{"compound": "Os₃Ta gate electrode on a-Al₂O₃", "method": "r2SCAN", "remark": "a learned potential made the glass; this method failed a lab check: effective work function on HfO₂", "effective work function [eV]": 4.48}
{"compound": "Pm-3m RuAl(100) on Fm-3m SrO(100)", "method": "r2SCAN+rVV10", "shortest distance across [Å]": 2.24, "interface dipole [eV]": 2.96}